{"compound": "Pt2Pd2SiGe3", "space_group": "Pm", "method": "GGA-PBE", "average of the 10 shortest interatomic distances from the Pd site [Å]": 2.754}
{"compound": "PtPd₃SiGe₃", "space_group": "Pm", "method": "GGA-PBEsol", "average of the 10 shortest interatomic distances from the Pd site [Å]": 2.709}